Calculated properties

| Crystal | Space group | System | Theory | Remark | E_f [eV] |
|---|---|---|---|---|---|
| Nb₃MoN₄ | #25 | neutral Nb vacancy (VNb) (site 3 of 3), 32-atom supercell, referenced to the pure elements | DFT (PBE) | doubtful: it includes the strain energy of another functional's geometry | 1.91 |